DFT results

r²SCAN predicts that intermetallic Sr2In3Ga (Cm, monoclinic) has a maximum ρλ over the transport axes of 55.2 ×10⁻¹⁶ Ω m².
r²SCAN predicts that AsTeO5 (C2/c, monoclinic) has a maximum ρλ over the transport axes of 439 ×10⁻¹⁶ Ω m².
r²SCAN gives copper manganese sulfide (CuMnS2) (I-42d, tetragonal) a maximum ρλ over the transport axes of 20.1 ×10⁻¹⁶ Ω m² and a charge-current spin polarization P_j of 100 %.
r²SCAN gives TiP2 (I4/mcm) a maximum ρλ over the transport axes of 39.9 ×10⁻¹⁶ Ω m².
r²SCAN gives Ba2CuGeSi2 (Fmmm, orthorhombic) a maximum ρλ over the transport axes of 193 ×10⁻¹⁶ Ω m².
r²SCAN predicts that intermetallic CrCo2Ni5 (Pbam, orthorhombic) has a maximum ρλ over the transport axes of 11.7 ×10⁻¹⁶ Ω m² and a charge-current spin polarization P_j of 17 %.
r²SCAN gives TbNi3Ga2 (P6/mmm) a maximum ρλ over the transport axes of 40.8 ×10⁻¹⁶ Ω m².
r²SCAN predicts that Sc2Pt4GaSn (Amm2) has a maximum ρλ over the transport axes of 38.7 ×10⁻¹⁶ Ω m².
r²SCAN gives hafnium zirconium niobium nitride (HfZr2NbN) (P4/mmm, tetragonal) a maximum ρλ over the transport axes of 12.0 ×10⁻¹⁶ Ω m².
r²SCAN gives erbium nickel boride (Er2Ni3B6) (Cmmm, orthorhombic) a maximum ρλ over the transport axes of 24.3 ×10⁻¹⁶ Ω m² and a charge-current spin polarization P_j of 8 %.
r²SCAN predicts that CuAuSb2 (Amm2) has a maximum ρλ over the transport axes of 44.1 ×10⁻¹⁶ Ω m².
r²SCAN predicts that intermetallic Ba6Zn5Ga (Cmmm, orthorhombic) has a maximum ρλ over the transport axes of 24.6 ×10⁻¹⁶ Ω m².
r²SCAN predicts that intermetallic Sr2Zn3Sn5 (Ibam, orthorhombic) has a maximum ρλ over the transport axes of 76.4 ×10⁻¹⁶ Ω m².
r²SCAN predicts that VMn5Si2 (R-3m) has a maximum ρλ over the transport axes of 25.9 ×10⁻¹⁶ Ω m² and a charge-current spin polarization P_j of 100 %.
r²SCAN predicts that intermetallic BaPd2Sn5 (Immm, orthorhombic) has a maximum ρλ over the transport axes of 31.3 ×10⁻¹⁶ Ω m².
r²SCAN gives ZrPd4Al3 (R-3m) a maximum ρλ over the transport axes of 11.1 ×10⁻¹⁶ Ω m².